DFT results

La2Cd2Ge (Cmcm) by DFT-r2SCAN → density of states within about 0.2 eV of the Fermi energy 0.806 states/eV per atom